First-principles data

formula & symmetry & case & theory & remark & ²⁹Si a$_{iso}$ [MHz] & ²⁹Si anisotropic HFCC A$_{aniso}$ (A∥ = A$_{iso}$ + 2A_aniso) [MHz] \\
\hline
diamond cubic elemental silicon & Fd$\bar{3}$m & Sn$_{\mathrm{Si}}$–Fe$_{\mathrm{i}}$, charge +1, spin 3/2, about C2v symmetry, nucleus: Si with 4 Si at 2.35 to 2.36 Å, 4.55 Å from the atom with the most spin, mean of 2 alike & DD-PBE0 on HSE06 geometries & the isotropic part lacks core polarization & -3.17 & -0.40 \\